Calculated properties

SnIn3Cu4 in Pmm2, -1.2% [001] uniaxial strain | DFT (PBE) | density of states within about 0.2 eV of the Fermi level: 0.336 states/eV per atom | uniaxial stress, positive in tension: -1.173 GPa
La8N4S3Se3 in Pm, -2.25% (001) biaxial strain, out-of-plane dimension fixed | CHGNet 0.3.0 (machine-learned potential) | energy relative to the unstrained cell: 9.716 meV/atom | mean in-plane stress, positive in tension: -2.816 GPa